Calculated properties

| Crystal | Space group | Case | Method | Average volume per atom [Å³ per atom] |
|---|---|---|---|---|
| Ni1 Pt1 Si2 | Pmn21 | ε_[010] = +1%, uniaxial | SevenNet-0 (machine-learned potential) | 13.8 |